Calculated properties

According to PBEsol, a pair made of a hydrogen interstitial and a substitutional selenium impurity at the sulfur site in 2H-moly disulfide (2H stacking, experimental cell dimensions, defect charge +1, trigonal C3v configuration) has a hydrogen–sulfur bond distance in the defect center of 1.388 angstrom.